Q: What does r²SCAN+rVV10 give for the (010) surface of In2AlN3 (Imm2)?
A: The surface energy is 1.9 J/m2.